Zr3CrAl3Si2 in P-62m
functional: SevenNet-l3i5 (machine-learned potential)
remark: without LO-TO splitting
highest optical phonon frequency at Γ: 360 cm⁻¹

LiSnNO in Pmmn, #59
functional: WC
remark: doubtful: it includes the strain energy of another functional's geometry
E_f: -1.01 eV/atom

In2MnZnF6 in Fm-3m, #225, -3% uniaxial strain along [110]
functional: GGA-PBEsol
largest atomic spin magnetic moment: 4.521 Bohr magnetons
magnetocrystalline anisotropy energy (positive for an easy axis): 0.000 meV/atom
magneto-crystalline anisotropy energy (MAE) per volume (positive values favour an easy axis): -0.003 MJ/m³
orbital part of the moment on the most strongly magnetic element: 0.000 Bohr magnetons
E_strain: 2.907 meV/atom
σ_uniaxial (tensile > 0): -1.966 GPa

Ta2VSnSe8 in P3m1, #156, -3% uniaxial strain along [11-20]
functional: BEEF-vdW
magnetic moment: 0.09 μB/atom